Formula; Case; Theory; Remark; Result
pristine Ru(0001); "F atom (in F5W; bonded to W) of the adsorbed product of the step WF6 → WF5* + F*, coverage 0.99 per nm²"; RPBE ΔSCF on r2SCAN+rVV10 geometries; "its lab check passed, but had no case like this; the product may have lower forms"; F 1s BE (vs. EF, one-point calibration to experiment) 684.37 eV
HfO2(-111) (monoclinic, fluorinated, F coverage 18.3 nm⁻²); "surface F atom (bonded to Hf, and to Mo of the adsorbate; 0.6 Å below the adsorbate-free surface's top heavy atom) beside intact adsorbed MoO2Cl2, coverage 0.76 per nm²"; HSE06 ΔSCF on r2SCAN+rVV10 geometries; "its lab check passed, but had no case like this; the surface is metastable, as it has a lower form; a bond of the surface opens"; binding energy Eb of the fluorine 1s level with respect to the vacuum level of the surface without adsorbates (calibrated to one measured line) 691.82 eV
pristine Cu(111); "F atom (in F3Ge; bonded to Ge, and to Cu of the surface; one of 2 alike) of reacted GeF4 (split into F3Ge (on Cu) and F (on Cu)), coverage 1.14 per nm²"; PBEsol ΔSCF on r2SCAN+rVV10 geometries; "its lab check passed, but had no case like this; other products may be lower"; F 1s BE (vs. EF, one-point calibration to experiment) 684.07 eV
amorphous Al2O3 surface at a coverage of 7.2 F atoms per nm²; "surface F atom (bonded to Al, and to Al of the adsorbate; 0.4 Å above the adsorbate-free surface's top heavy atom) beside intact adsorbed AlMe2Cl, coverage 0.90 per nm²"; r2SCAN ΔSCF on r2SCAN+rVV10 geometries; "its lab check passed, but had no case like this; one small patch, and a learned potential made the glass; the surface is metastable, as it has a lower form; a bond of the surface opens"; binding energy Eb of the fluorine 1s level with respect to the vacuum level of the surface without adsorbates (calibrated to one measured line) 693.48 eV
partially F-terminated GaN(0001) (three F to every four top Ga atoms); "surface F atom (bonded to 2 Ga; 0.5 Å below the surface's top heavy atom; one of 6 alike)"; r2SCAN ΔSCF on r2SCAN+rVV10 geometries; "its lab check passed, but had no case like this; the slab has an unscreened polarization field"; F 1s BE (vs. E_vac, one-point calibration to experiment) 691.31 eV
AlN(0001), with NH2 on three in four of the top Al atoms and NH3 on the rest; "F atom (in C4HF5; bonded to C; F-C 1.39 Å; one of 3 alike) of reacted hexafluorobutadiene (split into C4HF5 (with H from the slab, on N) and F (with no bond to the surface)), coverage 1.00 per nm²"; PBEsol ΔSCF on r2SCAN+rVV10 geometries; "its lab check passed, but had no case like this; the slab has an unscreened polarization field; the slab's own field lowers the top's lines by roughly 0.55 eV against the substrate's; other products may be lower"; binding energy Eb of the fluorine 1s level with respect to the vacuum level of the surface without adsorbates (calibrated to one measured line) 690.18 eV
gaseous fluorodimethylaluminium (AlMe2F); F atom (bonded to Al), isolated molecule; HSE06 ΔSCF on r2SCAN+rVV10 geometries; its lab check passed, but lacked some of these elements; "F 1s BE (vs. E_vac, one-point calibration to experiment) 691.27 eV; F 1s binding energy minus that of F bonded to H in gaseous HF -3.04 eV"
amorphous SiO2 bearing 4.1 OH groups per square nanometer; F atom (bonded to Si of the surface) of reacted F2 (split into F (on Si) and FHO (with OH from the slab, with no bond to the surface)), coverage 0.69 per nm²; HSE06 ΔSCF on r2SCAN+rVV10 geometries; "its lab check passed, but had no case like this; one small patch, and a learned potential made the glass; the surface is metastable, as it has a lower form; other products may be lower"; binding energy Eb of the fluorine 1s level with respect to the vacuum level of the surface without adsorbates (calibrated to one measured line) 692.40 eV
bare amorphous InGaZnO4; "F atom (bonded to W; one of 4 alike) of intact adsorbed WF6, coverage 0.86 per nm²"; r2SCAN ΔSCF on r2SCAN+rVV10 geometries; "its lab check passed, but had no case like this; one small patch, and a learned potential made the glass; partly dissociated, with a bond stretched by over 18%; a bond of the surface opens; less sure, as electrons probably drifted into a level that the hole pulls down"; binding energy Eb of the fluorine 1s level with respect to the vacuum level of the surface without adsorbates (calibrated to one measured line) 691.42 eV
clean NiAl(110) slab; "F atom (bonded to Al of the surface; one of 2 alike) of reacted ClF3 (split into Cl (on Al and Ni) and 3 × F (on Al)), coverage 1.08 per nm²"; r2SCAN ΔSCF on r2SCAN+rVV10 geometries; "its lab check passed, but had no case like this; other products may be lower"; F 1s BE (vs. EF, one-point calibration to experiment) 683.27 eV
(0001) face of SiC (4H polytype) bearing one OH per uppermost Si atom; "F atom (in HF, which has no bond to the surface; bonded to H; accepting an H bond from O, donating an H bond to O) of reacted F2 (split into F (on Si) and HF (with H from the slab, with no bond to the surface)), coverage 1.02 per nm²"; r2SCAN ΔSCF on r2SCAN+rVV10 geometries; "an idealized termination; other products may be lower"; binding energy Eb of the fluorine 1s level with respect to the vacuum level of the surface without adsorbates (calibrated to one measured line) 690.60 eV
Ir(111)-(2×2) with 0.25 ML of O in fcc sites; F atom (bonded to Ir of the surface) of reacted hexafluorobutadiene (split into F (on Ir) and C4F5 (on Ir and O)), coverage 0.98 per nm²; PBEsol ΔSCF on r2SCAN+rVV10 geometries; "its lab check passed, but had no case like this; other products may be lower"; F 1s BE (vs. EF, one-point calibration to experiment) 682.28 eV
clean C54 TiSi2(001) surface; "F atom (in C4F3; bonded to C; one of 3 alike) of reacted hexafluorobutadiene (split into C4F3 (on Si and Ti) and 3 × F (on Ti)), coverage 0.64 per nm²"; PBEsol ΔSCF on r2SCAN+rVV10 geometries; "its lab check passed, but had no case like this; the thin slab distorts; the surface is metastable, as it has a lower form; other products may be lower"; F 1s BE (vs. EF, one-point calibration to experiment) 686.21 eV
bare RuAl(110); F atom (bonded to Al and 2 Ru of the surface) of reacted NF3 (split into N (on Al and Ru) and 3 × F (on Al and Ru)), coverage 1.00 per nm²; RPBE ΔSCF on r2SCAN+rVV10 geometries; "its lab check passed, but had no case like this; other products may be lower"; F 1s BE (vs. EF, one-point calibration to experiment) 684.30 eV
TiN(111), with a full layer of O in the places of the next N, and H on one O in three; "F atom (in F4S, which has no bond to the surface; bonded to S; accepting an H bond from O; one of 2 alike) of reacted SF6 (split into F4S (with no bond to the surface) and 2 × F (on Ti)), coverage 1.08 per nm²"; RPBE ΔSCF on r2SCAN+rVV10 geometries; "its lab check passed, but had no case like this; an idealized termination; other products may be lower; a charge-transfer final state, so the main line may lie higher"; F 1s BE (vs. EF, one-point calibration to experiment) 685.35 eV
clean MgO(100) slab; "F atom (bonded to Mg of the surface; accepting an H bond from O) of reacted HF (split into F (on Mg) and H (on O)), coverage 0.71 per nm²"; r2SCAN ΔSCF on r2SCAN+rVV10 geometries; "its lab check passed, but had no case like this; other products may be lower"; binding energy Eb of the fluorine 1s level with respect to the vacuum level of the surface without adsorbates (calibrated to one measured line) 687.92 eV
bare Mo(110); "F atom (bonded to Mo; one of 2 alike) of intact adsorbed MoF6, coverage 0.89 per nm²"; RPBE ΔSCF on r2SCAN+rVV10 geometries; "its lab check passed, but had no case like this; at best metastable, as a reacted form is lower; a charge-transfer final state, so the main line may lie higher"; F 1s BE (vs. EF, one-point calibration to experiment) 683.99 eV
pristine p(2×2)-reconstructed Si(100) with buckled dimers; "F atom (bonded to C; one of 6 alike) of intact adsorbed hexafluorobutadiene, coverage 0.85 per nm²"; r2SCAN ΔSCF on r2SCAN+rVV10 geometries; its lab check passed, but had no case like this; binding energy Eb of the fluorine 1s level with respect to the vacuum level of the surface without adsorbates (calibrated to one measured line) 691.14 eV
pristine Rh(111); F atom (bonded to 2 Rh of the surface) of reacted ClF3 (split into Cl (on Rh) and 3 × F (on Rh)), coverage 1.01 per nm²; r2SCAN ΔSCF on r2SCAN+rVV10 geometries; "its lab check passed, but had no case like this; other products may be lower"; F 1s BE (vs. EF, one-point calibration to experiment) 682.45 eV
TiN(001)/a-HfO2/TiN(001) MIM structure with 5.2 added oxygen atoms per nm²; "added F atom (bonded to 2 Hf at 2.06 to 2.08 Å with an angle of 143°; 2.5 Å into the amorphous HfO2 from the electrode's outer plane) at interstitial F (2.5 Å into the amorphous HfO2 from the electrode's outer plane) in a stack"; r2SCAN ΔSCF; "atoms' shifts narrowly missed their lab check; one small model of the interface; the stack has a lower, rebuilt form; includes a wider rearrangement of the stack; atoms move off their sites; the oxide's binding energies are probably too high"; F 1s BE (vs. EF, calibrated to one measured line) 685.26 eV
amorphous SiO2 on amorphous InGaZnO4; "added F atom (bonded to 1 Si at 1.58 Å; 2.1 Å into the amorphous SiO2 from the interface) at an O vacancy with added F (charge +1; 2.1 Å into the amorphous SiO2 from the interface) in a stack"; r2SCAN ΔSCF on HSE06 geometries; "atoms' shifts narrowly missed their lab check; one small model of the interface; includes a wider rearrangement of the stack; atoms move off their sites"; F 1s binding energy relative to the valence band maximum of amorphous InGaZnO4, calibrated to one measured peak 684.98 eV
gaseous fluoromethane (CH3F); F atom (bonded to C), isolated molecule; RPBE ΔSCF on r2SCAN+rVV10 geometries; -; "F 1s BE (vs. E_vac, one-point calibration to experiment) 692.83 eV; F 1s binding energy minus that of F bonded to H in gaseous HF -1.48 eV"
pristine Al(111); "F atom (in F5W; bonded to W, and to Al of the surface; one of 2 alike) of reacted WF6 (split into F5W (on Al) and F (on Al)), coverage 0.91 per nm²"; r2SCAN ΔSCF on r2SCAN+rVV10 geometries; "its lab check passed, but had no case like this; other products may be lower"; F 1s BE (vs. EF, one-point calibration to experiment) 684.75 eV
pristine W(110); F atom (bonded to 2 W of the surface) of reacted SF6 (split into FS (on W) and 5 × F (on W)), coverage 0.88 per nm²; PBEsol ΔSCF on r2SCAN+rVV10 geometries; "its lab check passed, but had no case like this; other products may be lower"; F 1s BE (vs. EF, one-point calibration to experiment) 684.56 eV